DFT results

At the r²SCAN+rVV10 level, tetragonal CsMgSb [P4/nmm] shows a magnetic moment of 0.0 Bohr magnetons per atom.
At the DFT-r2SCAN level, orthorhombic YIr$_2$B$_2$ [Fddd] shows a magnetic moment of 0.0 Bohr magnetons per atom.
According to DFT-r2SCAN, rhombohedral Al$_3$RhO$_6$ [R$\bar{3}$] has a magnetic moment of 0.0 Bohr magnetons per atom.
At the DFT-r2SCAN level, tetragonal Li$_3$NbS$_4$ [I$\bar{4}$2m] shows a magnetic moment of 0.0 Bohr magnetons per atom.
At the r²SCAN+rVV10 level, beta-arsenic tritelluride [R$\bar{3}$m] shows a magnetic moment of 0.0 Bohr magnetons per atom.
According to DFT-r2SCAN, orthorhombic HfFe$_6$Be$_6$ [Immm] has a magnetic moment of 1.0 Bohr magnetons per atom.
At the DFT-r2SCAN level, hexagonal Ag$_3$Ni$_2$O$_4$ [P6$_3$/mmc] (remark: the magnetic order is undecided) shows a magnetic moment of 0.2 Bohr magnetons per atom.
According to DFT-r2SCAN, hexagonal Ta$_3$Ni$_3$BeB$_2$ [P$\bar{6}$2m] has a magnetic moment of 0.0 Bohr magnetons per atom.